Task: estimate the r²SCAN result for α′-AlH3.
Answer: magnetic moment 0.00 μB per atom

Q: What does r2SCAN+rVV10 give for monoclinic Li3BN2 (space group C2/c, #15)?
A: The magnetic moment is 0.00 μB per atom.

Task: estimate the r2SCAN+D4 result for PbFCl-type ZrOS.
Answer: magnetic moment 0.00 μB per atom

Q: What does r²SCAN give for hexagonal YCo3Cu2 (space group P6/mmm, #191)?
A: The magnetic moment is 0.00 μB per atom.

Task: estimate the r²SCAN result for cubic LiCa2In (space group Fm-3m, #225).
Answer: magnetic moment 0.00 μB per atom

Q: What does GGA-PBE give for Cs4HgBiP (space group R3m)?
A: The magnetic moment is 0.00 μB per atom.

Q: What does r²SCAN give for orthorhombic K2Ca2CuO2(CO3)2 (space group Fmmm, #69)?
A: The magnetic moment is 0.00 μB per atom.

Q: What does r²SCAN give for monoclinic IOF3 (space group Cm, #8)?
A: The magnetic moment is 0.00 μB per atom.

Task: estimate the r²SCAN result for rhombohedral Ca2HfTiO6 (space group R3, #146).
Answer: magnetic moment 0.00 μB per atom

Task: estimate the r²SCAN result for tetragonal Mg2InAlS4 (space group I-42m, #121).
Answer: magnetic moment 0.00 μB per atom

Q: What does GGA-PBE give for orthorhombic Zn3Be2O5 (space group Cmc21, #36)?
A: The magnetic moment is 0.00 μB per atom.

Task: estimate the r²SCAN result for hexagonal Lu5Ir3B (space group P63/mcm, #193).
Answer: magnetic moment 0.05 μB per atom

Task: estimate the r2SCAN+rVV10 result for monoclinic NaOH·3H2O (space group P21, #4).
Answer: magnetic moment 0.00 μB per atom

Q: What does r²SCAN give for ScAu2In (space group Fm-3m)?
A: The magnetic moment is 0.00 μB per atom.

Q: What does r2SCAN+rVV10 give for trigonal Ta3CN (space group P3m1, #156)?
A: The magnetic moment is 0.00 μB per atom.

Q: What does r2SCAN+U give for orthorhombic Li4AgCrCl8 (space group Cmmm, #65) (remark: the magnetic order is undecided)?
A: The magnetic moment is 0.21 μB per atom.

Task: estimate the r²SCAN result for tetragonal Tl3FeCl5 (space group I4/mcm, #140).
Answer: magnetic moment 0.00 μB per atom

Task: estimate the r2SCAN+rVV10 result for tetragonal MgBeC (space group P4/nmm, #129).
Answer: magnetic moment 0.00 μB per atom

Task: estimate the r²SCAN result for rhombohedral PbMnF6 (space group R-3m, #166).
Answer: magnetic moment 0.00 μB per atom

Task: estimate the r²SCAN result for orthorhombic InO(OH) (space group Pmn21, #31).
Answer: magnetic moment 0.00 μB per atom

Task: estimate the r2SCAN+rVV10 result for orthorhombic TaO2Cl (space group Cmmm, #65).
Answer: magnetic moment 0.00 μB per atom

Task: estimate the HSE06 result for Sr2MnRuO6 (space group I4/m).
Answer: magnetic moment 0.00 μB per atom

Q: What does r2SCAN+rVV10 give for Nd2TiNb2O10 (space group P21/c) (remark: 4f moments left out)?
A: The magnetic moment is 0.00 μB per atom.

Q: What does r²SCAN give for triclinic LiSiBO4 (space group P1, #1)?
A: The magnetic moment is 0.00 μB per atom.

Task: estimate the r²SCAN result for tetragonal NpB4 (space group P4/mbm, #127).
Answer: magnetic moment 0.00 μB per atom

Task: estimate the r²SCAN result for tetragonal Ti5VSb2 (space group P-4m2, #115).
Answer: magnetic moment 0.00 μB per atom

Q: What does r²SCAN give for tetragonal Th4IrAs3 (space group P4/nmm, #129)?
A: The magnetic moment is 0.00 μB per atom.

Q: What does GGA-PBE give for rhombohedral Ba2Ni9B6 (space group R-3m, #166)?
A: The magnetic moment is 0.00 μB per atom.

Task: estimate the r²SCAN result for rhombohedral AgCo3CrSe5 (space group R3m, #160).
Answer: magnetic moment 0.00 μB per atom

Task: estimate the r2SCAN+rVV10 result for KMgInSb2 (space group Pnma).
Answer: magnetic moment 0.00 μB per atom

Q: What does r²SCAN give for orthorhombic MnP2 (space group Pnnm, #58)?
A: The magnetic moment is 0.00 μB per atom.

Task: estimate the r²SCAN result for orthorhombic MnTiO4 (space group Pmn21, #31).
Answer: magnetic moment 0.00 μB per atom